hexagonal ruthenium metal (Ru) (P6_3/mmc), W_Ru-N_i pair, 96-site supercell, pair separation 4.56 Å, 1 common host neighbor, N coordinated by 6 Ru
functional: r2SCAN
change in relaxation volume upon pair formation: 0.0 Å³
maximum host-atom displacement: 0.14 Å
QTAIM atomic charge q(W): 0.88 e
minimum W-Ru distance: 2.59 Å
displacement of W from the ideal lattice site: 0.03 Å
QTAIM atomic charge q(N): -1.09 e

Co(iPr-amd)2 adsorbed on Si-terminated CoSi2(111) precovered with 6.1 H per nm², 1.49 nm² cell, iPr-amd: N,N'-diisopropylacetamidinate
functional: rev-vdW-DF2
sum of net atomic Bader charges over the adsorbate: -0.84 e
adsorption-induced work function shift Δφ: -1.38 eV
largest harmonic frequency of the adsorbed species: 3085 cm⁻¹

wurtzite aluminum nitride, Be–O complex (Be_Al–O_N), q = 0
functional: r2SCAN
average Bader charge of 2 N atoms 4.0 Å from the defect center: -2.40 e

Si (Fd-3m) with O on 1.56% of the Si sites (7.7×10²⁰ cm⁻³), periodic array of neutral dopants, at the undoped r2SCAN lattice, site symmetry mm2, no spin-orbit coupling
functional: r2SCAN
remark: not checked against measurements
doping-induced shift of the lowest VBM-derived level: -0.156 eV
Bloch spectral weight of the lowest level of the split VBM: 51 %
doping-induced shift of the second-lowest VBM-derived level: 0.025 eV
SW of the 2nd-lowest VBM sublevel: 30 %
energy shift with doping of the third-lowest level split from the valence band edge: 0.738 eV
third-lowest split VB-edge level spectral weight: 10 %

amorphous indium zinc oxide with an atomic In:Zn ratio of 5:1, O atom (bonded to 2 In and 1 Zn; 3.86 Å from the defect) at an O vacancy (charge 0; the missing O was bonded to 3 In and 1 Zn; nearest metals In at 2.0 Å, In at 2.2 Å, In at 2.5 Å, Zn at 3.3 Å and In at 3.5 Å)
functional: r2SCAN
remark: not checked against measurements; a learned potential made the glass; it may ionize in a larger cell; with the core hole its sign may differ
initial-state O 1s binding energy relative to the average for oxygen in the defect-free film: 0.09 eV
initial-state ΔBE(O 1s) vs. the same atom without the defect: -0.14 eV

reaction Ru(chd)(CO)3* → Ru(cyclo[CH2CHCHCHCHCH])(CO)3* + H* on Al-terminated RuAl(100) precovered with 22.3 Ru per nm², 1.61 nm² cell, chd: 1,3-cyclohexadiene
functional: harmonic transition-state theory on optB88-vdW//rev-vdW-DF2
remark: the same calculation in rev-vdW-DF2 missed its lab check on clean surfaces' barriers; the program warned about an electronic state; the layer rearranges into a higher form than its reference, and a lower one may exist; the search may have missed a lower arrangement of the layer; may be too fast, as any rise to the separated fragments isn't counted; further bonds break past the saddle
log10 of the reaction probability per gas-surface collision at 300 °C: 0.0

aqueous-phase Si-H oxidation of Si(OH)3-H by H2O2 with NH3, multi-step oxidation pathway, 3 extra explicit waters, 1 mol L⁻¹ pre-associated etchant
functional: PBE0-D3(BJ)/SMD//B3LYP-D4
remark: this method missed its lab check
ΔG‡(25 °C, largest rise from reactants or any earlier minimum): 68.0 kJ/mol
per-bond log10 TST rate (rate in s⁻¹) for 1 M preassociated etchant at T = 25 °C: 0.9

beta-gallia (C2/m), N–vacancy complex (N_O–V_O), 4-fold Ga-coordinated O site (mean distance 2.01 Å) and 3-fold Ga-coordinated O site (mean distance 1.87 Å), total magnetic moment 1 μB for q = 0 and 0 μB for q = -1, metastable configuration for q = 0
functional: HSE06 + one-dimensional multiphonon theory
remark: one charge is never the lowest (negative U); the host also self-traps holes; from an extrapolated curve; other routes probably dominate; such values missed their lab check badly, and real capture can be far faster
σ_p(T = 300 K) for direct multiphonon capture of a hole at a defect of charge -1: 5.5e-17 cm²
σ_p(T = 150 K) for direct multiphonon capture of a hole at a defect of charge -1: 3.2e-17 cm²
σ_p(T = 450 K) for direct multiphonon capture of a hole at a defect of charge -1: 1.3e-16 cm²
hole capture coefficient C_p at 300 K by direct multiphonon capture, initial charge state -1: 3.3e-10 cm³/s
local Arrhenius activation energy of the cross-section for capturing a hole at charge -1, near 300 K: 0.04 eV

cubic IrAl (111) surface (Pm-3m), relaxed 1×1 slab with Al and Ir terminations, thickness 15.5 Å, interlayer spacing at the cut 0.86 Å, Ir-terminated surface, Al at a depth of 2.39 Å from the outermost atom
functional: r2SCAN
remark: r2SCAN probably overstates the clean faces' magnetism
vertical shift from the bulk lattice site (positive towards the vacuum): -0.02 Å
in-plane displacement from the bulk position: 0.00 Å
net Bader charge: 2.26 e
minimum Al-Ir distance: 2.385 Å

reaction Mo(N(CH3)2)3(NH2)* + H* → Mo(N(CH3)2)2(NH2)* + HN(CH3)2* on Mo/N-terminated β-Mo2N(001)
functional: rev-vdW-DF2
remark: this method missed its lab check; the saddle is only one stage's, and another may be higher; DFT didn't follow the whole path
energy barrier measured from the isolated adsorbed reactants: 1.78 eV

anatase titania, Cu replacing Ti (Cu_Ti), net magnetization 2 μB (q = -1), 1 μB (q = -2)
functional: HISS + one-dimensional multiphonon theory with HSE06 coupling
remark: a lower electronic state was found; from an extrapolated curve; other routes probably dominate; such values missed their lab check badly, and real capture can be far faster
σ_n(T = 300 K) for direct multiphonon capture of an electron at a defect of charge -1: 4.4e-21 cm²

gas-phase conversion of MoCl2I3 to MoClI4 via protonolysis by HI with release of HCl
functional: PBE0-D3(BJ)//ωB97X-D3(BJ)
remark: the same calculation in ωB97M-V missed its lab check on activation energies
ΔH‡(298 K) relative to separated reactants on the doublet surface: 16.4 kJ/mol

diffusion of the pair of substitutional Ru and a vacancy on Cu sites along the (211) twin boundary in θ-CuAl2
functional: RPBE
remark: not checked against measurements; a path might leave an antisite behind; may depend on the cell's width; a lower path may exist
migration activation energy E_a,m parallel to [01-1]: 1.66 eV
migration energy barrier for the in-plane direction perpendicular to [01-1]: 1.66 eV
lowest-direction migration energy relative to bulk: -0.11 eV
migration barrier in the easiest direction minus the bulk's, plus the segregation energy: -0.71 eV

a-SiO2 with OH:Si = 1:6 (Si36O75H6 cell), reaction Si-OH + H2S → Si-SH + H2O of one molecule with one Si-OH bond, local environment of one typical 1.62 Å bond: 4 O around the attacked Si, 1 H and 1 Si on the leaving O, whose remaining bond makes 114° with that bond
functional: r²SCAN on r²SCAN+rVV10 geometries
remark: barely checked against measurements; the glass is a bond-switching model; probably about 0.2 eV too low, to judge by coupled cluster on molecules; the highest of 2 saddles
relative TS energy ΔE_TS (w.r.t. the gas-phase reactant and guest-free glass): 1.74 eV
E_act with respect to the molecule's most favorable state next to the bond: 1.93 eV

gaseous BF2Cl, name: chlorodifluoroborane
functional: binary-encounter-Bethe (BEB) theory on G0W0 levels//ωB97X-D3(BJ)
remark: not checked against measurements
k_iz (Maxwellian, T_e = 2 eV): 3.9e-17 m³/s
k_iz (Maxwellian, T_e = 3 eV): 5.1e-16 m³/s
k_iz (Maxwellian, T_e = 5 eV): 4.8e-15 m³/s
k_iz (Maxwellian, T_e = 10 eV): 3.4e-14 m³/s

H2* + Cl* → HCl* + H* step on Al/Co-terminated CoAl(110) bearing a Cl precoverage of 7.7 atoms per nm², slab area 0.91 × 10⁻¹⁴ cm² per cell
functional: RPBE//rev-vdW-DF2
remark: not checked against measurements; it may split as it lands
reaction energy E_rxn, non-interacting separate adsorbates: -0.01 eV